Simulation summary

r2SCAN+D3(BJ)-ATM run on Ga2Au2Sr in Cmme, Al incorporated on the Ga sublattice (5-fold site), 1 in 12 finished: density of states within about 0.4 eV of the Fermi energy = 0.391 states/eV per atom
r2SCAN+SOC run on SnGa2Sc5 in Fmmm, neutral Sn-site vacancy, 32-atom cell finished: density of states within about 0.4 eV of the Fermi energy = 1.024 states/eV per atom
MVS run on B20 NiSi, Co incorporated on the Ni sublattice, 12.5% Co finished: density of states within about 0.4 eV of the Fermi energy = 0.294 states/eV per atom
r2SCAN meta-GGA run on TaHf3Sc4N8 in R-3m, O incorporated on the N sublattice (next to 3 Hf and 3 Sc), 1 in 16 finished: density of states within about 0.4 eV of the Fermi energy = 0.252 states/eV per atom
r2SCAN meta-GGA run on V2ZnO4 in I41/amd, Ge incorporated on the Zn sublattice, 1 in 4 (remark: not the ground state) finished: density of states within about 0.4 eV of the Fermi energy = 0.389 states/eV per atom, spin polarization near EF = 99.55 %, total magnetization of the cell = 16 μ_B, largest single-site spin moment (m_max) = 1.713 μ_B
r2SCAN+D3(BJ)-ATM run on AgSrO2 in P4/mmm, neutral Sr-site vacancy, 32-atom cell finished: density of states within about 0.4 eV of the Fermi energy = 0.244 states/eV per atom
r2SCAN+D3(BJ) run on MgScZn3 in P21/m, neutral Sc vacancy, 40-atom cell finished: density of states within about 0.4 eV of the Fermi energy = 0.466 states/eV per atom
GAM run on W2V5Ti in I4/mmm, Ta incorporated on the Ti sublattice, 1 in 4 finished: density of states within about 0.4 eV of the Fermi energy = 1.390 states/eV per atom
HISS run on ordered Ge2.5Si1.5C3 in Cm, Al incorporated on the Ge sublattice (site 5 of 5), 1 in 20 finished: density of states within about 0.4 eV of the Fermi energy = 0.018 states/eV per atom
vdW-DF-cx run on TiW7 in Im-3m finished: density of states within about 0.4 eV of the Fermi energy = 0.450 states/eV per atom
HSE06 hybrid DFT run on PtCo2Te4 in Fd-3m, neutral Pt-on-Co antisite, 28-atom cell finished: density of states within about 0.4 eV of the Fermi energy = 0.276 states/eV per atom
HSE06 hybrid DFT run on La3PSe2 in Immm, neutral La-site vacancy (site 1 of 2), 30-atom cell finished: density of states within about 0.4 eV of the Fermi energy = 0.333 states/eV per atom
HISS run on Sc5PSe4 in I4/m, I incorporated on the Se sublattice, 1 in 12 finished: density of states within about 0.4 eV of the Fermi energy = 0.313 states/eV per atom
mTASK run on Fe2Al3Si in Fd-3m finished: density of states within about 0.4 eV of the Fermi energy = 0.473 states/eV per atom
DFT (PBEsol) run on Rh2Cu5 in P-1, neutral H interstitial, 28-atom cell finished: density of states within about 0.4 eV of the Fermi energy = 0.906 states/eV per atom
TM run on ordered Zr0.375Ti0.625N in F222, P incorporated on the N sublattice (site 2 of 5), 1 in 16 finished: density of states within about 0.4 eV of the Fermi energy = 0.426 states/eV per atom
r2SCAN meta-GGA run on InZr4SiC2 in P-6m2, neutral Zr-site vacancy (site 2 of 2), 32-atom cell finished: density of states within about 0.4 eV of the Fermi energy = 0.400 states/eV per atom
vdW-DF3-opt2 run on W2Ir2PO9 in Cm, far pair finished: density of states within about 0.4 eV of the Fermi energy = 0.342 states/eV per atom
r2SCAN meta-GGA run on Sr2Au3Ga in Pmm2 finished: density of states within about 0.4 eV of the Fermi energy = 0.496 states/eV per atom
DFT (PBEsol) run on Sn3Au4Ba2Sb in C222, In incorporated on the Au sublattice (site 1 of 3), 1 in 12 finished: density of states within about 0.4 eV of the Fermi energy = 0.398 states/eV per atom
rev-vdW-DF2 run on ordered Hf0.25Zr0.25Ti1.5Ge in Amm2 finished: density of states within about 0.4 eV of the Fermi energy = 0.971 states/eV per atom
HSE06 hybrid DFT run on CrMoRu6 in P-6m2 finished: density of states within about 0.4 eV of the Fermi energy = 0.809 states/eV per atom, highest Gamma-point phonon wavenumber of the calculated cell = 249.8 1/cm, mixing energy relative to CrRu3 and MoRu3 in the P63/mmc structure = 20.06 meV atom⁻¹
DFT (PBEsol) run on Bi3GaHf2 in P-4m2, neutral interstitial O, 24-atom cell finished: density of states within about 0.4 eV of the Fermi energy = 0.445 states/eV per atom
r2SCAN meta-GGA run on Ta2Pt9Al in P4/mmm, Ti substituting for Ta, 1 in 4 finished: density of states within about 0.4 eV of the Fermi energy = 0.530 states/eV per atom
DFT (PBEsol) run on Pt5Y2Si2 in P4/mmm finished: density of states within about 0.4 eV of the Fermi energy = 0.383 states/eV per atom
HSE06 hybrid DFT run on InPt2Ca2 in C2/c finished: density of states within about 0.4 eV of the Fermi energy = 0.297 states/eV per atom
vdW-DF2 run on RhPd3Te6 in R3, In substituting for Pd (site 2 of 3), 1 in 12 (remark: doubtful) finished: density of states within about 0.4 eV of the Fermi energy = 0.513 states/eV per atom
r2SCAN meta-GGA run on Nb2WCo9 in R3m, neutral Co vacancy (site 3 of 3), 36-atom cell finished: density of states within about 0.4 eV of the Fermi energy = 0.853 states/eV per atom
HSE06 hybrid DFT run on CoBaSi2 in Pmmn, Sr incorporated on the Ba sublattice, 1 in 8 finished: density of states within about 0.4 eV of the Fermi energy = 0.414 states/eV per atom
r2SCAN+rVV10 run on HgSb2 in P-3m1, neutral interstitial O, 27-atom cell finished: density of states within about 0.4 eV of the Fermi energy = 0.274 states/eV per atom
TM run on LaRhNiP2 in Cmme, Al substituting for Ni, 1 in 6 finished: density of states within about 0.4 eV of the Fermi energy = 0.598 states/eV per atom
r2SCAN meta-GGA run on Y5Si3 in P63/mcm, Ca substituting for Y (15-fold site), 5% Ca finished: density of states within about 0.4 eV of the Fermi energy = 0.558 states/eV per atom